AlxGa1−xAs (x = 0.4375)/In0.25Al0.75As0.5625P0.4375 heterostructure grown on GaAs(001) by HSE06 + spin-orbit coupling => CBO (second layer − the first layer) -0.235 eV, VBO (first layer − the second layer) 0.322 eV, calculated bandgap of the first layer 1.916 eV, calculated bandgap of the second layer 2.003 eV
1L MoS2/Os(10-10) interface by r2SCAN+rVV10 with HSE06 band edges (remark: this method failed a lab check: a barrier's change between two contacts, against spectra) => electron barrier height 0.823 eV, hole barrier height 1.254 eV
4H-SiC(0001) with a RhBi overlayer by r2SCAN with HSE06 band edges (remark: this method failed its lab check) => electron barrier height 1.26 eV, hole barrier height 1.87 eV
Pm-3m LaMg(111) on Pm-3m ScAl3(111) by r2SCAN+rVV10 => W_sep 2.21 J m⁻², shortest nearest-neighbor distance across the interface 2.81 Å, junction contact potential -1.06 eV
S substituting for Ge or Si at the Si0.5Ge0.5/Si(110) heterointerface, 1.19×10¹⁴ per cm² by HSE06 hybrid DFT (remark: the alloy is an ordered stand-in) => segregation energy relative to bulk silicon -0.10 eV, impurity segregation energy (interface minus bulk Si0.5Ge0.5) 0.04 eV, solute partitioning energy from silicon into Si0.5Ge0.5 -0.15 eV
LaSeF(10-10)/Li3N(10-10) heterojunction by r2SCAN+rVV10 with HSE06 band edges => VBO (film − the substrate) -0.72 eV, CBO (film − the substrate) -0.28 eV
I-42d SiO2(001), distorted by relaxation, on Fm-3m HfN(100) by r2SCAN+rVV10 (remark: an idealized interface; this method failed its lab check) => ion-clamped inverse interfacial capacitance Ci⁻¹ 3.9 m²/F, ΔEOT in the optical (ion-clamped) limit 1.3 Å
GaAs with an amorphous Lu2O3 overlayer by dielectric-dependent PBE0 (remark: a learned potential made the glass; this method failed its lab check) => calculated dielectric film band gap (Eg) 5.494 eV